We ran DFT (r2SCAN) on the (110) surface of MgIr2In [Fm-3m] (4.5 Å film) and found that its surface energy σ is 1.61 J/m².

When the (111) surface of Y6Al2O [Fm-3m] (5.5 Å film) is calculated with hybrid DFT (HSE06), the electron work function is 3.75 eV.

When a neutral vacant Te site (site 2 of 5) in CdZn5SeTe5 [#8] (36-atom cell, from the pure elements) is calculated with DFT (PBEsol), the defect formation energy is 2.51 eV.

We ran PET-OMat-S (machine-learned potential) on Sb substituting for As in Sc3AsS2 [P-3m1] (1 in 4) and found that its substitutional energy is 1.38 eV.

When intermetallic Ni2AgCu5 [#25] is calculated with DFT (PBEsol), the θD from the mean sound velocity is 363.6 K.

When Ti replacing vanadium in intermetallic Mg2VNi9 [#123] (1 in 4) is calculated with DFT (PBEsol), the substitutional energy is -0.73 eV.

When Se replacing Te in stannite Cu2HgSiTe4 (1 in 16) is calculated with DFT (PBEsol), the substitutional energy is -0.29 eV.

When a (100) slab of mercury zinc telluride (HgZnTe2) [#31] (8.9 Å film) is calculated with mBEEF (remark: doubtful: it includes the strain energy of another functional's geometry), the surface energy σ is 0.17 J/m².

We ran DFT (r2SCAN) on a (110) slab of lutetium ruthenium germanide (Lu3Ru2Ge3) [#63] (7.8 Å film) and found that its electron work function is 3.60 eV.

When tantalum cobalt silicide (TaCo6Si6) [#191] is calculated with hybrid DFT (HSE06), the electronic DOS in a window of about ±0.4 eV centered on the Fermi energy is 0.260 states/eV per atom.

We ran HSEsol on a neutral Se antisite on the Hg site (site 3 of 3) in cadmium mercury zinc selenide (Cd2Hg3ZnSe6) [#156] (36-atom cell) and found that its computed maximum gap around the Fermi energy is 0.790 eV and its computed energy gap between occupied and unoccupied states is 0.790 eV.

We ran r2SCAN+D3(BJ)-ATM on Cl substituting for F (next to 1 As) in CuAsF5 [C2/c] (1 in 20) (remark: not the ground state) and found that its computed maximum gap around the Fermi energy is 2.295 eV and its computed energy gap between occupied and unoccupied states is 1.330 eV.

When As replacing vanadium in α-vanadium pentoxide [#59] (1 in 8) is calculated with DFT (r2SCAN), the unit cell dimension a is 3.515 angstrom, the lattice constant b is 11.53 angstrom and the average distance from the dopant site to its 5 nearest neighbors is 1.798 angstrom.

We ran DFT (PBEsol) on intermetallic CaZnSn [#36] and found that its electronic DOS in a window of about ±0.4 eV centered on the Fermi energy is 0.141 states/eV per atom.

We ran DFT (r2SCAN) on a neutral Cd vacancy (site 7 of 8) in Cd8S6SeTe [R3m] (48-atom cell) and found that its mean outward relaxation of the nearest neighbours around the defect is -0.056 angstrom and its maximum host-atom displacement Δr_max is 0.294 angstrom.

When magnesium mercury zinc selenide (MgHgZn2Se4) [#8] is calculated with DFT (r2SCAN), the B0 is 56 GPa.

When a (0001) slab of yttrium platinum phosphide (Y2Pt6P) [#166] (11.3 Å film) is calculated with N12, the electronic DOS in a window of about ±0.2 eV centered on the Fermi energy is 0.259 states/eV per atom.

When Co substituting for Ni (site 5 of 5) in PtNi12Sb3 [P4/mmm] (8.33% Co) is calculated with DFT (PBEsol), the electronic DOS in a window of about ±0.4 eV centered on the Fermi energy is 1.219 states/eV per atom, the spin polarization around the Fermi energy is -6.51 %, the net spin magnetic moment per cell is 0.829 μ_B and the largest atomic spin magnetic moment is 0.137 μ_B.

In experiments on AgGaS2 (chalcopyrite, I-42d), the band gap is 2.75 eV. When silver gallium sulfide [#140] is calculated with MN15-L, the computed energy band gap is 0.77 eV.

We ran r2SCAN+SOC on a neutral Pd antisite on the Zn site in intermetallic VPd2Zn [#123] (32-atom cell, from the pure elements) (remark: doubtful: it includes the strain energy of another functional's geometry) and found that its defect formation energy is 0.58 eV.

We ran r2SCAN+SOC on Ti substituting for Y in MgYCu2 [Fm-3m] (1 in 8) and found that its electronic DOS in a window of about ±0.4 eV centered on the Fermi energy is 0.618 states/eV per atom.

We ran DFT (r2SCAN) on Sn replacing As in In3AlP2As2 [#35] (1 in 8) and found that its unit cell dimension a is 8.329 angstrom, its lattice constant b is 8.393 angstrom, its lattice parameter c is 5.943 angstrom, its average distance from the dopant site to its 4 nearest neighbors is 2.704 angstrom and its atomic volume change ΔΩ/Ω0 is 1.586 %.

When potassium rhodium oxide (K4RhO5) [#79] is calculated with DFT (r2SCAN), the largest atomic spin magnetic moment is 1.257 μ_B.

When Ge substituting for In (site 2 of 6) in In6NP3As2 [Pm] (1 in 12) is calculated with hybrid DFT (HSE06) (remark: doubtful: it includes the strain energy of another functional's geometry), the substitutional energy is 0.53 eV.